DFT results

Task: estimate the HSE06 result for a Cr dopant on an Al site (Cr$_{Al}$) in wurtzite AlN (charge -2, spin 5/2, about C3v symmetry, nucleus: N with 3 Al at 1.82 Å and 1 Cr at 2.13 Å, 2.13 Å from the atom with the most spin).
Answer: ¹⁴N principal hyperfine coupling constant (smallest in magnitude) -1.19 MHz, ¹⁴N A-tensor eigenvalue of intermediate magnitude -1.19 MHz, ¹⁴N HFC tensor principal value of greatest magnitude -1.98 MHz and core spin-polarisation contribution to the ¹⁴N Fermi contact term 0.04 MHz